NaPb2GaBr6 (R3) | r2SCAN+rVV10 | average QTAIM atomic volume of Na 9.7 Å3 | average QTAIM atomic volume of Pb 25.6 Å3 | average QTAIM atomic volume of Ga 24.2 Å3 | average QTAIM atomic volume of Br 41.2 Å3